Calculated properties

At the r²SCAN+rVV10 level, a nonpolar o-phase (Pbcn) ZrO2 (111) film with 8 layers of metal ions and vacuum on both sides (orientation given in the axes of a 5.0 × 5.6 × 5.2 Å cell, both faces clean) (remark: not checked against measurements; the Pbcn crystal isn't quite a minimum; it may have no barrier to the lower form; only metastable) shows a γ_surf (mean of both faces) of 1.54 J/m2, an energy difference E − Em (m: bulk monoclinic P21/c phase) of 431.2 meV per cation, a ΔE above the lowest-energy configuration found for the same film of 96 meV per cation and an absolute difference in E_vac between the top and bottom surfaces of 0.01 eV. At the one-shot HSE06 on r²SCAN+rVV10 orbitals and geometries level, a free-standing (111) film of 8 cation layers cut from non-polar orthorhombic (Pbcn) HfO2 (indexed on a 4.9 × 5.7 × 5.2 Å cell, bare) (remark: not checked against measurements) shows a γ_surf (mean of both faces) of 1.35 J/m2, an energy difference E − Em (m: bulk monoclinic P21/c phase) of 319.2 meV per cation and an E_rel of the parent crystal (reference: bulk monoclinic P21/c) of 65.4 meV per cation.